crystal; symmetry; system; functional; highest power factor over relaxation time (300 K) [×10¹⁰ W/(m K² s)]; highest power factor over relaxation time (600 K) [×10¹⁰ W/(m K² s)]; highest power factor over relaxation time (900 K) [×10¹⁰ W/(m K² s)]
CuGa₂AsTe₂; I-4m2; mobile electrons; HSE06 + spin-orbit coupling; 12; 34; 57